HSE06-D3//r2SCAN+rVV10 predicts that acetylacetone (enol) adsorbed on Si(111), with one H on each top Si atom (coverage 0.87 per nm², reacted: C5H9O2 (with H from the surface, on Si)) (remark: not checked against measurements; other products may be lower) has an E_ads for reactive adsorption from the gas phase (negative if exothermic) of -1.23 eV.
r²SCAN gives a C interstitial in 4H-SiC (4H polytype, charge -2, C1 symmetry, local vibrational mode: the 2nd highest of 2) a harmonic frequency ω of 1037 cm⁻¹, a harmonic vibrational wavenumber after ¹²C → ¹³C isotopic substitution of the defect's C of 1025 cm⁻¹ and an ω_harm (¹²C → ¹³C at one C 1.47 Å from defect C) of 1020 cm⁻¹.
r²SCAN gives an O atom (bonded to 4 In; 2.96 Å from the defect) at interstitial H (charge -1; as a hydroxyl; nearest metals In at 2.7 Å, In at 2.7 Å, In at 2.8 Å, In at 3.0 Å and In at 3.1 Å) in am-In2O3 (remark: not checked against measurements; a learned potential made the glass; it may ionize in a larger cell; metals trap two of the electrons, and in HSE06 such forms are almost never as stable as charge +1; without the cell's charged background, about 0.2 eV higher per unit of positive charge; with the core hole its sign may differ) an O 1s BE shift (initial state only) vs. mean O BE of the defect-free film of 0.37 eV and a ΔE_B(O 1s, initial state) with respect to the same site in the defect-free cell of 0.03 eV.
LAK on r2SCAN geometries predicts that a Zn atom (bonded to 4 O; 3.99 Å from the defect) at interstitial H (charge +1; as a hydroxyl; nearest metals Ga at 2.6 Å, In at 2.8 Å, Ga at 2.9 Å, Zn at 3.0 Å and Zn at 3.4 Å) in amorphous InGaZnO4 of low density (4.75 g/cm³) (remark: such values missed their lab check; a learned potential made the glass) has an electric quadrupole interaction constant C_Q(⁶⁷Zn) of 33.7 MHz.
r2SCAN+rVV10//rev-vdW-DF2 predicts that CCHCHCHCO* → CCHCHCHC* + O* on Rh(111) with 7.9 × 10¹⁴ O atoms/cm² present beforehand (1.01 nm² cell) (remark: the same calculation in rev-vdW-DF2 missed its lab check on clean surfaces' barriers; the barrier may be too high, as the path starts above the reactants' lowest state; the layer rearranges into a higher form than its reference, and a lower one may exist; the search may have missed a lower arrangement of the layer; the slab's lower magnetic state isn't used) has a transition-state energy relative to that on the clean surface, both referenced to the gas phase of 2.70 eV.
rev-vdW-DF2 gives Cl atom transfer from adsorbed Al(CH3)ClF to the Al-terminated RuAl(100) surface, leaving Al(CH3)F* (remark: this method missed its lab check) an activation barrier relative to the adsorbed reactant of 0.59 eV and a transition-state level on the energy profile, with the gas-phase reactant as zero of -1.73 eV.
r2SCAN+rVV10//rev-vdW-DF2 gives the reaction Al(iPr-amd)* → Al* + iPr-amd* on Al/Co-terminated CoAl(110) (iPr-amd: N,N'-diisopropylacetamidinate) (remark: the same calculation in rev-vdW-DF2 missed its lab check; the program warned about an electronic state; DFT didn't follow the whole path; the slab's lower magnetic state isn't used) an activation barrier relative to the adsorbed reactant of 2.15 eV.
RPBE//rev-vdW-DF2 predicts that SiCl3F(a) → SiCl2F(a) + Cl(a) on the (110) face of CsCl-prototype RuSi terminated by both Ru and Si (remark: DFT didn't follow the whole path) has a transition-state level on the energy profile, with the gas-phase reactant as zero of 1.39 eV.
r2SCAN on r2SCAN+rVV10 geometries gives a C atom (bonded to 3 H and Al) of intact adsorbed AlMe3 on adsorbate-free cubic-phase TaN(100) with structural distortion (coverage 0.65 per nm²) (remark: the thin slab distorts; the surface is metastable, as it has a lower form) a ground-state partial charge on C from Bader analysis of -0.72 e, a net Bader charge of the core-ionized carbon atom, core-hole charge included of -1.40 e and an adsorbate's uptake of Bader electrons in response to core ionisation (overstates the charge transfer) of 0.36.
HSE06 + transition-state theory with r2SCAN prefactors predicts that O-site vacancy in amorphous quaternary In–Ga–Zn–O, In:Ga:Zn = 1:3:2 (168-atom sample no. 4) (remark: a learned potential made the glass; not checked against measurements; corrected for the glass's own relaxation) has a log10 of the effective defect diffusivity in cm²/s at 100 °C, Fermi level at the conduction band minimum, including trapping at charge 0 of -25.0, a log10 of the effective defect diffusivity in cm²/s at 200 °C, Fermi level at the conduction band minimum, including trapping at charge 0 of -19.8, a log10 of the effective defect diffusivity in cm²/s at 300 °C, Fermi level at the conduction band minimum, including trapping at charge 0 of -16.5 and a log10 of the effective defect diffusivity in cm²/s at 400 °C, Fermi level at the conduction band minimum, including trapping at charge 0 of -14.1.
r2SCAN+rVV10 gives bis(ethylcyclopentadienyl)ruthenium adsorbed on a full inhibitor layer of aniline (bound by aniline → C6H6N* + ½ H2; 2.0 per nm²) on bare W(110) surface (1.48 nm² cell) (remark: not checked against measurements) an adsorption energy of the intact molecule, negative when bound of -1.11 eV.
HSE06-D3//r2SCAN+rVV10 gives adsorption of H2S on fluorinated wurtzite ZnO(0001) carrying 5.6 bridging F per square nanometre (coverage 0.92 per nm², intact) (remark: not checked against measurements; the slab has an unscreened polarization field; at best metastable, as a reacted form is lower in r2SCAN+rVV10) an adsorption energy E_ads (negative = exothermic) of -0.81 eV.
ωB97M-V//PBE0-D3(BJ) predicts that the gas-phase reaction Al(C2H5)2(dmap) → AlH(C2H5)(dmap) + C2H4 (dmap: 1-dimethylamino-2-propoxide) (remark: this method missed its lab check) has a reaction enthalpy Δ_rH at T = 298 K of 119.6 kJ mol⁻¹.
r2SCAN-D4/SMD//B3LYP-D4 gives H3O⁺-mediated Si–C bond hydrolysis in SiF3–CH3 (low-k SiCOH cluster model) in aqueous solution (6 further explicit waters, etchant at 1 mol/L, associative path) (remark: this method missed its lab check; the change with temperature is unreliable; probably too high, as the hydronium must stay beside the bond) a lg(k/s⁻¹) per bond from Eyring theory at 80 °C and c(etchant) = 1 mol/L of -9.2 and a lg(k/s⁻¹) per bond from Eyring theory at 160 °C and c(etchant) = 1 mol/L of -7.0.
PBE0-D3(BJ) predicts that the gas-phase reaction Zn(tBu)Cl → ZnCl + tBu has a Zn-C bond length to the leaving ligand in the reactant of 1.951 angstrom, a total Wiberg-Mayer bond index to the leaving ligand of 0.61, a k_rel (relaxed force constant) of the bond undergoing dissociation of 205 N/m, a Bader fragment charge of the leaving ligand before dissociation of -0.28 e and an electronic dissociation energy to unrelaxed fragments of 286 kJ mol⁻¹.
r²SCAN gives a Zn atom (neighbours O at 1.91, 1.94, 1.98 and 2.00 Å; nearest metal Zn at 2.92 Å; 4.99 Å from the defect) at an O vacancy (charge +1; the missing O was bonded to 2 Ga and 1 Zn; nearest metals Ga at 1.8 Å, Zn at 2.2 Å, Ga at 2.9 Å, Zn at 2.9 Å and Ga at 3.2 Å) in amorphous Ga-Zn-O with Ga:Zn = 1:1 (remark: a learned potential made the glass; this form is never the stable one in HSE06) a s-orbital spin population in the atom's PAW sphere of 0.003 electrons, a p-orbital spin population in the atom's PAW sphere of 0.003 electrons and a d component of the site-projected spin magnetisation (PAW sphere) of 0.004 electrons.
r²SCAN gives an O atom (bonded to 2 In and 2 Zn; 3.26 Å from the defect) at an O vacancy (charge +2; the missing O was bonded to 2 In and 2 Zn; nearest metals Zn at 2.3 Å, In at 2.6 Å, Zn at 2.8 Å, In at 2.8 Å and Ga at 3.1 Å) in amorphous In-Ga-Zn-O (In:Ga:Zn = 5:1:3) (remark: not checked against measurements; a learned potential made the glass; includes a lasting rearrangement of the glass; without the cell's charged background, about 0.2 eV higher per unit of positive charge; with the core hole its sign may differ) an O 1s BE shift (initial state only) vs. mean O BE of the defect-free film of 0.00 eV and a ΔE_B(O 1s, initial state) with respect to the same site in the defect-free cell of -0.11 eV.
RPBE//r2SCAN+rVV10 gives the removal of one surface atom as GeBr(g) on initially bare Ge(100), with buckled dimers (p(2×2)), after adsorbing 1.6 HBr per nm² (1.28 nm² cell) (remark: not checked against measurements; an upper bound) an E_rem, lowest value among the sites found, any ligands sourced from the surface of 3.34 eV.
r2SCAN ΔSCF on r2SCAN+rVV10 geometries predicts that a surface Mo atom (bonded to 2 O and 10 Mo, and to O and C of the adsorbate; 1.1 Å below the adsorbate-free surface's top heavy atom) beside reacted tricarbonyl(2,3-dimethylbutadiene)ruthenium (split into C8H10O2Ru (on Mo and O) and CO (on Mo)) on Mo(110) with half a monolayer of O adsorbed at three-fold hollows in a (2×1) pattern (coverage 0.89 per nm²) (remark: its lab check passed, but had no case like this; other products may be lower) has a Mo 3d5/2 core-level binding energy (CLBE, Fermi-level reference, aligned to one measured peak) of 228.42 eV, a Mo 3d5/2 relative binding energy (substrate line set to zero) of 0.52 eV, a Mo 3d5/2 initial-state shift vs. the substrate line of 0.62 eV and a ΔBE_final(Mo 3d5/2) vs. substrate peak of -0.10 eV.
r2SCAN+rVV10 gives an isolated slab with 7 metal-atom layers built from bulk P42/nmc Hf0.5Zr0.5O2 in the (100) orientation (indexed on a 3.6 × 3.6 × 5.2 Å cell, Hf and Zr in alternate planes, bare) (remark: this method missed its lab check; the film left that phase as it relaxed, and what it became depends on the search) an expansion (+) or contraction (−) of the 1–2 cation layer spacing relative to bulk (numbering starts at the outermost layer, both faces averaged) of -29.4 %, an expansion (+) or contraction (−) of the 2–3 cation layer spacing relative to bulk (numbering starts at the outermost layer, both faces averaged) of 23.8 % and an expansion (+) or contraction (−) of the 3–4 cation layer spacing relative to bulk (numbering starts at the outermost layer, both faces averaged) of -5.8 %.
ωB97M-V//ωB97X-D3(BJ) predicts that the gas-phase dissociation SnMeI2⁺ → SnMeI + I⁺ (remark: not checked against measurements) has a dissociation energy at 0 K of 4.38 eV.
r2SCAN+rVV10 predicts that one Ar atom in amorphous Si28B6P4O75 (BPSG, 3 B : 2 P : 14 Si) (at one cell's lowest site, centred 3.01 Å from the nearest atom of the undisturbed glass, closest contact Ar to O 3.09 Å) (remark: not checked against measurements; the glass is a bond-switching model) has an E_sol (vs. free gas, < 0 if bound) of -0.23 eV and a zero-point energy (ZPE) contribution to the energy of solution of 0.01 eV.
ωB97M-V/SMD//B3LYP-D4 with 12 explicit outer waters gives the aqueous equilibrium [Cu(OH)3(H2O)2]⁻ ⇌ [Cu(OH)4]²⁻ + H2O + H⁺ (remark: this method missed its lab check; the method's mean absolute error on like measurements is 1.6 log units) a negative base-10 logarithm of the acid dissociation constant at 25 °C of 12.3 and a Δ_rG⦵(25 °C) of 70.3 kJ mol⁻¹.
PBE0-D3(BJ)//ωB97X-D3(BJ) gives the gas-phase dissociative electron attachment e⁻ + Ni(CO)2(CNMe) → Ni(CO)2 + CNMe⁻ (as loosely held pieces) (CNMe: methyl isocyanide) (remark: not checked against measurements) a minimum energy thermochemically required for the reaction at 0 K of 1.92 eV.